DFT results

Within r2SCAN, C at a Σ = 13 (431)[$\bar{1}$11] symmetric tilt GB in face-centred cubic Cu (1 solute atom per 0.98 nm²) (remark: not checked against measurements) is found to have a free-surface segregation energy from an interstitial site in bulk Cu (negative if bound) (solute left where the cleavage finds it) of -0.51 eV.